Computed values

PBE0-D3(BJ) on r²SCAN+rVV10 geometries run on amorphous MgSiO3, reaction Mg-O + NH3 → Mg-NH2 + H-O of one molecule with one Mg-O bond, at one 2.19 Å bond picked as typical, with the attacked Mg bonded to 6 O, and the leaving O to 1 Si and 3 Mg at angles of 90°, 90° and 99° to the bond (remark: not checked against measurements; a learned potential made the glass; other bonds change too; the search is unsure in glasses with a metal) finished: energy of the molecule beside the bond before it reacts (relative to the free gas and the empty glass) = -1.05 eV